Calculations on CoCu2 (space group C2/m) (on the lattice of PtCu2) with PBE yield a net spin moment of 0.57 μ_B/atom.
Calculations on MnVO4 (space group Pmn21) with r2SCAN yield a net spin moment of 0.67 μ_B/atom.
Calculations on Mn3AsF12 (space group No. 229) with r2SCAN yield a net spin moment of 0.88 μ_B/atom.
Calculations on Fe2CoPd2Ni (space group No. 38) (+3% uniaxial strain along [010], other dimensions held) with PBEsol yield a net spin moment of 1.51 μ_B/atom.
With vdW-DF-cx, we obtain for MoReTe4 (space group No. 187) a net spin moment of 0.02 μ_B/atom.
Calculations on Ti4CrMoN6 (space group C2/m) (+3.6% uniaxial strain along [100], other dimensions held) with PBEsol yield a net spin moment of 0.20 μ_B/atom.
Calculations on Eu4Zn3Si5 (space group No. 187) with PBE+U yield a net spin moment of 0.00 μ_B/atom.
With PBE+U, we obtain for Li3Mn5Tl4O12 (space group No. 12) a net spin moment of 0.21 μ_B/atom.
Calculations on MnZnCl4 (space group No. 65) with PBE+U yield a net spin moment of 0.83 μ_B/atom.
With r2SCAN, we obtain for Fe3CoNi8 (space group No. 10) (+1.5% uniaxial strain along [001]) a net spin moment of 1.40 μ_B/atom.
With WC, we obtain for Ti2NbVO8 (space group Immm) (-2.4% biaxial strain in the (010) plane) a net spin moment of 0.16 μ_B/atom.
With PBEsol, we obtain for perovskite KCoF3 (space group Pm-3m) (on the lattice of KCrF3) a net spin moment of 0.60 μ_B/atom.